Computed values

We ran r2SCAN meta-GGA on rhombohedral Bi3Rh4PS4 (space group R3) and found that its E_form is -0.51 eV per atom.

We ran optPBE-vdW on monoclinic ZrHfSc6O2 (space group Cm) and found that its electronic DOS in a window of about ±0.4 eV centered on the Fermi energy is 1.081 states/eV per atom.

We ran r2SCAN meta-GGA on a (0001) film of La2Pt6Zn (about 12 Å thick (on the ordered crystal's own axes)) and found that its electronic DOS in a window of about ±0.2 eV centered on the Fermi energy is 0.246 states/eV per atom.

When a (11-20) film of BaAlSnH (about 11 Å thick (on the ordered crystal's own axes)) is calculated with mTASK, the EA is 2.56 eV.

We ran SOGGA on monoclinic TiTaP2 (space group Pc) (remark: doubtful: it includes the strain energy of another functional's geometry) and found that its E_form is -1.07 eV per atom.

We ran PET-OMat-S (machine-learned potential) on orthorhombic Al4Ag3Cu2 (space group Fmm2) and found that its Voigt–Reuss–Hill shear modulus is 26.60 GPa, its Young's modulus E in the Hill approximation is 73.05 GPa, its max. Γ phonon freq. (computed cell) is 280.7 cm-1, its alloy formation enthalpy from the I4/mmm parent compounds Cu5Al4 and Ag5Al4 is 40.73 meV/atom, its Poisson's ratio from the Hill-averaged bulk and shear moduli is 0.373 and its polycrystalline longitudinal sound velocity is 4.440 km/s.

We ran HSE06 hybrid DFT on Zr at the Cr position in C15 Cr2Nb (1 out of 16) and found that its electronic DOS in a window of about ±0.4 eV centered on the Fermi energy is 0.574 states/eV per atom.

When monoclinic NbRb3SeSTe2 (space group Cm) is calculated with r2SCAN+rVV10, the average electron effective mass is 1.03 m₀.

When a neutral Ge interstitial in tetragonal Ge2C (space group I41/amd) (30-site supercell) is calculated with r2SCAN-L, the electronic DOS in a window of about ±0.4 eV centered on the Fermi energy is 0.138 states/eV per atom.

We ran MS2 on cubic AlCr4W (space group F-43m) and found that its electronic DOS in a window of about ±0.4 eV centered on the Fermi energy is 0.570 states/eV per atom.

We ran PBEsol+DMFT on SrNbO3 (space group R-3m) and found that its largest persistent d-electron local moment in the paramagnet is 0.182 Bohr magnetons, its largest equal-time local magnetic moment of any d shell is 1.493 Bohr magnetons and its quasiparticle mass enhancement factor m*/m_b is 1.222.

We ran rev-vdW-DF2 on Cl substituting for O in YAsO (space group Cm) (1 in 10) and found that its electronic DOS in a window of about ±0.4 eV centered on the Fermi energy is 0.160 states/eV per atom.

We ran HSE06 hybrid DFT on orthorhombic TiZrGe2O8 (space group Cmm2) and found that its theoretical largest energy gap near the Fermi level is 3.616 eV and its theoretical gap between the highest occupied and lowest unoccupied levels is 3.616 eV.

We ran PBEsol+SOC on B at the Be position in cubic ZnBe3Te4 (space group P-43m) (with 8.33% boron) and found that its net spin magnetic moment per cell is 0.917 Bohr magnetons, its highest spin moment of any atom is 0.191 Bohr magnetons and its highest atom-resolved orbital moment m_L in absolute value is 0.001 Bohr magnetons.

When a (010)-oriented surface of orthorhombic Sn5Ag (space group Cmmm) (7.3 Å thin film) is calculated with r2SCAN meta-GGA, the average nearest-neighbor distance ⟨d_NN⟩ is 3.100 angstrom, the separation of the film's two opposite outermost atomic planes is 4.644 angstrom and the minimum interatomic distance is 3.054 angstrom.

When the (10-11) surface of Pu2O3 (space group P-3m1) (8.5 Å film) is calculated with r2SCAN meta-GGA, the net magnetization is 2.00 μ_B/atom.

When a neutral interstitial Ar atom in tetragonal SnInAg14 (space group P4/mmm) (32-atom cell, μ_i = μ_i(pure element)) is calculated with r2SCAN+rVV10, the formation energy E_f is 6.59 eV.

We ran PET-OMat-S (machine-learned potential) on Ga at the Pt position (next to 4 Mo and 8 W) in tetragonal Pt2Mo3W3 (space group P4mm) (1 out of 8) and found that its substitution energy is 0.62 eV.

When a neutral Cu interstitial in Mg2Zn4S5Se (space group Cm) (36-atom cell, from the pure elements) is calculated with HSE06 hybrid DFT (remark: doubtful: it includes the strain energy of another functional's geometry), the formation energy E_f is 3.08 eV.

When hexagonal Na3Ba3As2Bi (space group P-62m) is calculated with HSE06 hybrid DFT, the E_form is -0.97 eV per atom.

We ran HSE06@PBE on a two-dimensional structure of monoclinic Ge2BiSb3Te8 (space group Pm) (layer number N = 1) and found that its theoretical min. direct gap is 0.837 eV.

We ran r2SCAN meta-GGA on Sb at the Ge position in orthorhombic YGe (space group Pnma) (1 out of 16) and found that its electronic DOS in a window of about ±0.4 eV centered on the Fermi energy is 0.438 states/eV per atom.

When a (110)-oriented film of GaNiSc2 (around 9 Å in thickness, indices relative to the ordered structure's axes) is calculated with DFT (PBEsol), the electronic DOS in a window of about ±0.2 eV centered on the Fermi energy is 0.817 states/eV per atom.

We ran DFT-LDA on a (110)-oriented surface of orthorhombic AuUCsSe3 (space group Cmcm) (12.0 Å thin film) (remark: doubtful: it includes the strain energy of another functional's geometry) and found that its surface formation energy is 0.60 J/m2.